First-principles data

an excess sulfur atom in a-MoN (in one cell, at the most stable site, with nearby atoms Mo 2.39, Mo 2.44, Mo 2.52, Mo 2.54, Mo 2.60, N 2.73, Mo 2.77, Mo 2.90 Å away) was studied in r²SCAN (remark: a most stable site has a host atom moved to another place, and a lower one may have been missed; a learned potential made the glass), where its S vibrational frequency (frozen host, lowest of three modes) equals 212 cm-1, its vibrational wavenumber of S in the frozen host (intermediate of three modes) equals 327 cm-1 and its frequency of the highest of three localized S vibrations with the host held fixed equals 373 cm-1.